At the r²SCAN+rVV10 level, the reaction Si(nPr)(OMe)3 → Si(nPr)(OMe)2* + OMe* (Si(nPr)(OMe)3 = trimethoxy(propyl)silane) on bare Co(0001) (1.47 nm² cell) shows a Bader charge on the reacting Si atom in the transition state of 2.31 e and a Bader charge on the reacting O atom in the transition state of -1.20 e.